Simulation summary

Q: What does GLLB-SC give for an isolated sheet of ordered MoSe0.5S1.5 (uniaxial strain εxx = -2.4%, x ∥ shortest lattice vector)?
A: The electron band mass is 0.65 m_e.

Q: What does r2SCAN give for CaGa2 (P63/mmc)?
A: The density of states within about 0.2 eV of the Fermi energy is 0.093 states/eV per atom.

Q: What does PBE give for Na2LiS3 (Amm2, #38) ((001) in-plane biaxial strain of +2%)?
A: The theoretical Eg (direct) is 1.599 eV.

Q: What does PBE give for ordered Sn0.5Si0.5O2 (P21, #4) (ε_[001] = -1.5%, uniaxial)?
A: The electron band mass is 0.62 m_e.

Q: What does PBE give for HfTa2NbC4 (Cmmm, #65) (ε_[100] = +1.5%, uniaxial)?
A: The density of states within about 0.2 eV of the Fermi energy is 0.309 states/eV per atom, the ΔE vs. the undeformed cell is 3.651 meV/atom and the uniaxial stress σ (positive in tension) is 6.691 GPa.

Q: What does r2SCAN give for Zr2VN3 (C2/m)?
A: The theoretical bandgap is 0.00 eV.

Q: What does PBEsol give for Sr3CdF8 (Pm-3m, #221)?
A: The electron band mass is 0.58 m_e.

Task: estimate the GW (G0W0 from PBE) result for layered LiCoO2 (R-3m).
Answer: theoretical bandgap 2.08 eV